r²SCAN molecular dynamics gives one impact of a neutral 15 eV Ar atom on chlorinated monoclinic HfO2(-111) with 2.3 terminal and 6.9 bridging Cl per nm² (incident along the normal, aimed at a point 0.1 Å from the highest atom, which is Cl, on a line that passes 0.07 Å from Cl 2.1 Å above the top and 0.70 Å from Hf 0.2 Å below the top, slab at 0 K, depths below the host's highest atom, negative above it) (remark: the total energy wasn't well conserved; one trajectory, not a mean) an increase in potential energy at t = 98.8 fs of 9.41 eV, an increase in potential energy at t = 133.9 fs of 8.28 eV, an increase in potential energy at t = 166.9 fs of 7.17 eV, an increase in potential energy at t = 208.9 fs of 7.52 eV and an increase in potential energy at t = 292.9 fs of 6.49 eV.
r²SCAN molecular dynamics predicts that the recoil ejection of CuCl from the surface of initially bare Cu(100), then modified (added Cl: 1.0 per nm²) (kick along the outward normal to the group CuCl as a whole with ligands that it shared with its neighbours, which has 8 Cu-Cu and 3 Cl-Cu bonds to the surface and whose Cu lies 1.67 Å below the highest atom, 1.01 nm² cell at 0 K, one trajectory after a recoil of 5.193 eV) has an increase in potential energy at t = 16.71 fs of 0.62 eV, an increase in potential energy at t = 34.89 fs of 1.51 eV, an increase in potential energy at t = 54.19 fs of 2.14 eV, an increase in potential energy at t = 80.81 fs of 3.14 eV, an increase in potential energy at t = 107.09 fs of 3.61 eV and an increase in potential energy at t = 142.27 fs of 3.99 eV.
r²SCAN molecular dynamics gives one impact of a neutral 25 eV Ar atom on monolayer of WSe2 (incident along the normal, aimed at a point 0.1 Å from the middle of the widest gap between the top atoms, on a line that passes 1.81 Å from Se at the top and 1.94 Å from Se at the top, slab at 0 K, depths below the host's highest atom, negative above it) (remark: one trajectory, not a mean) an increase in potential energy at t = 38.2 fs of 16.09 eV, an increase in potential energy at t = 81.4 fs of 15.79 eV, an increase in potential energy at t = 114.5 fs of 19.75 eV, an increase in potential energy at t = 135.7 fs of 18.63 eV, an increase in potential energy at t = 165.3 fs of 11.60 eV and an increase in potential energy at t = 178.7 fs of 9.74 eV.
r²SCAN molecular dynamics predicts that the recoil ejection of F from the surface of initially adsorbate-free Al(111) slab with F added at an areal density of 14.5 nm⁻² (single trajectory, topmost F bonded to 1 surface Al atom and given 8.851 eV of kinetic energy along the outward normal, 0.83 nm² supercell, T = 0 K) has an increase in potential energy at t = 5.89 fs of 1.70 eV, an increase in potential energy at t = 12.73 fs of 3.66 eV, an increase in potential energy at t = 19.51 fs of 4.92 eV, an increase in potential energy at t = 29.21 fs of 5.95 eV, an increase in potential energy at t = 40.44 fs of 6.51 eV and an increase in potential energy at t = 52.71 fs of 6.67 eV.
r²SCAN molecular dynamics gives the recoil ejection of H from the surface of InP(100)-(2×2), ending in P dimers with one H each (kick along the outward normal to the H atom, which has 1 H-P bond to the surface and is outermost, 1.39 nm² cell at 0 K, one trajectory after a recoil of 3.532 eV) an increase in potential energy at t = 2.22 fs of 1.27 eV, an increase in potential energy at t = 5.36 fs of 2.63 eV, an increase in potential energy at t = 10.44 fs of 3.12 eV and an increase in potential energy at t = 18.03 fs of 3.28 eV.
r²SCAN molecular dynamics gives the recoil ejection of SiF from the surface of Si0.5Ge0.5(100)-(2×1) with one H per dimer atom and 1.6 F per nm² substituted for H (7.872 eV recoil along the outward surface normal applied to SiF as a unit, 1 Si-Si and 2 Si-Ge surface bonds, Si 1.55 Å beneath the topmost atom, 1.22 nm² supercell, T = 0 K, single MD trajectory) an increase in potential energy at t = 107.8 fs of 6.06 eV, an increase in potential energy at t = 136.3 fs of 6.27 eV and an increase in potential energy at t = 170.8 fs of 6.49 eV.
r²SCAN molecular dynamics predicts that one impact of a neutral 35 eV Ar atom on rearranged form of amorphous Al2O3 with F (incident along the normal, aimed at a point 0.1 Å from the highest atom, which is F, on a line that passes 0.07 Å from F 1.3 Å above the top and 0.98 Å from Al at the top, slab at 0 K, depths below the host's highest atom, negative above it) (remark: one trajectory, not a mean; a learned potential made the glass) has an increase in potential energy at t = 51.5 fs of 11.97 eV, an increase in potential energy at t = 75.9 fs of 20.15 eV, an increase in potential energy at t = 149.3 fs of 19.34 eV, an increase in potential energy at t = 175.1 fs of 16.44 eV, an increase in potential energy at t = 199.8 fs of 15.53 eV and an increase in potential energy at t = 251.7 fs of 12.67 eV.
r²SCAN molecular dynamics gives the recoil ejection of SiBr from the surface of initially bare Si(100), with buckled dimers (p(2×2)), then modified (added Br: 3.4 per nm²) (kick along the outward normal to the group SiBr as a whole, which has 3 Si-Si bonds to the surface and whose Si lies 2.08 Å below the highest atom, 1.18 nm² cell at 0 K, one trajectory after a recoil of 17.28 eV) an increase in potential energy at t = 77.08 fs of 8.17 eV, an increase in potential energy at t = 90.42 fs of 8.66 eV and an increase in potential energy at t = 103.6 fs of 8.65 eV.
r²SCAN molecular dynamics predicts that one impact of a neutral 50 eV Ar atom on bare W(110) (incident at 30° from the normal, on a line that passes 1.73 Å from W at the top and 0.96 Å from W at the top, slab at 0 K, depths below the host's highest atom, negative above it) (remark: one trajectory, not a mean) has an increase in potential energy at t = 26.8 fs of 24.83 eV, an increase in potential energy at t = 29.2 fs of 33.30 eV, an increase in potential energy at t = 43 fs of 9.13 eV, an increase in potential energy at t = 57.1 fs of 13.34 eV, an increase in potential energy at t = 77 fs of 14.48 eV and an increase in potential energy at t = 90.1 fs of 13.56 eV.
r²SCAN molecular dynamics gives one impact of a neutral 15 eV Ar atom on monolayer of WS2 (incident along the normal, on a line that passes 0.49 Å from S at the top and 1.42 Å from W 1.6 Å below the top, slab at 0 K, depths below the host's highest atom, negative above it) (remark: one trajectory, not a mean) an increase in potential energy at t = 69 fs of 5.45 eV, an increase in potential energy at t = 83.9 fs of 5.87 eV, an increase in potential energy at t = 96.5 fs of 6.50 eV, an increase in potential energy at t = 108.7 fs of 6.33 eV, an increase in potential energy at t = 120.9 fs of 5.75 eV and an increase in potential energy at t = 162.6 fs of 2.89 eV.
r²SCAN molecular dynamics gives the recoil ejection of ZrF from the surface of initially bare monoclinic ZrO2(-111), then modified (O replaced by 2 F: 10.5 per nm²) (kick along the outward normal to the group ZrF as a whole with ligands that it shared with its neighbours, which has 3 Zr-O, 4 Zr-F and 1 F-Zr bonds to the surface and whose Zr lies 4.33 Å below the highest atom, 1.33 nm² cell at 0 K, one trajectory after a recoil of 19.78 eV) (remark: may be off, as the trajectory didn't conserve energy well) an increase in potential energy at t = 278.82 fs of 11.26 eV.
r²SCAN molecular dynamics gives one impact of a neutral 25 eV H atom on rearranged form of amorphous Si3N4 with F and NH (incident along the normal, aimed at a point 0.1 Å from the highest Si atom, on a line that passes 0.69 Å from F 0.6 Å above the top and 0.10 Å from Si 0.8 Å below the top, slab at 0 K, depths below the host's highest atom, negative above it) (remark: one trajectory, not a mean; a learned potential made the glass) an increase in potential energy at t = 0.1 fs of -0.01 eV, an increase in potential energy at t = 1 fs of 0.03 eV, an increase in potential energy at t = 2 fs of 0.35 eV, an increase in potential energy at t = 2.9 fs of 1.81 eV, an increase in potential energy at t = 3.9 fs of 5.41 eV and an increase in potential energy at t = 4.9 fs of 6.60 eV.
r²SCAN molecular dynamics predicts that the recoil ejection of OH from the surface of amorphous SiO2 functionalized with 2.1 trimethylsilyloxy and 2.1 OH groups per nm² (single trajectory, recoil energy 8.33 eV, whole OH group kicked along the outward surface normal, 1 O–Si bond to the surface, group's O atom 4.09 Å below the topmost atom, 1.45 nm² cell, 0 K) (remark: may be off, as the trajectory didn't conserve energy well; a learned potential made the glass) has an increase in potential energy at t = 5.64 fs of 1.05 eV, an increase in potential energy at t = 11.57 fs of 2.68 eV, an increase in potential energy at t = 19 fs of 4.23 eV, an increase in potential energy at t = 27.68 fs of 5.38 eV, an increase in potential energy at t = 42.63 fs of 6.13 eV and an increase in potential energy at t = 68.13 fs of 7.25 eV.
r²SCAN molecular dynamics gives the recoil ejection of F from the surface of initially bare TiN(100), with N replaced by 3 F at 8.4 per nm² (single trajectory, topmost F bonded to 1 surface Ti atom and given 7.522 eV of kinetic energy along the outward normal, 0.71 nm² supercell, T = 0 K) (remark: the fragment may still share charge with the slab where its flight was stopped) an increase in potential energy at t = 6.35 fs of 1.23 eV, an increase in potential energy at t = 13.54 fs of 2.71 eV, an increase in potential energy at t = 20.4 fs of 3.60 eV, an increase in potential energy at t = 29.74 fs of 4.38 eV, an increase in potential energy at t = 40.13 fs of 4.89 eV and an increase in potential energy at t = 51.31 fs of 5.16 eV.